Computed values

NaAlSi in P4/nmm, (001)-plane biaxial strain: +1% by PET-OMat-S (machine-learned potential) → E(ε) − E(0) 1.183 meV atom⁻¹, average in-plane stress (tensile positive) 0.885 GPa
BeZn6Se7 in R3m by HSE06 hybrid DFT → calculated direct gap E_g,dir 2.548 eV, direction-averaged hole mass m_h (harmonic mean) 0.348 mₑ, arithmetic mean of the Voigt and Reuss shear moduli 30.83 GPa, isotropic Young's modulus in the Voigt–Reuss–Hill (VRH) scheme 79.74 GPa, elastic modulus C11 110.0 GPa, elastic modulus C12 43.41 GPa
Bi2InS4I in C2/m by DFT (PBEsol) → electron band mass 0.35 mₑ
Ba2CuCl6 in I4/mmm by DFT (PBEsol) → heat of formation -1.91 eV per atom
La2Co2Si in R-3m by r2SCAN+rVV10 → heat of formation -0.31 eV per atom
BaAl2HfO6 in R32 by r2SCAN meta-GGA → calculated direct gap E_g,dir 3.823 eV
Cu2CdSnS2Se2 in P1, ordering with P1 symmetry, 67% of pairs unlike by DFT-LDA (remark: doubtful: it includes the strain energy of another functional's geometry) → E − E(C2 ordering) 1.766 meV atom⁻¹
Sr4GeS5 in I4/m by HSE06 hybrid DFT → atomic volume 26.1 Å^3/atom